Calculated properties

According to r2SCAN meta-GGA, GeNaO5Sb in C2/c has a B_0 of 104 GPa.
At the DD-r2SCANH with spin-orbit coupling level, vacancy-ordered double perovskite rubidium hexabromopalladate shows a DD-r²SCANH direct–fundamental gap difference E_g,dir − E_g of 0.11 eV.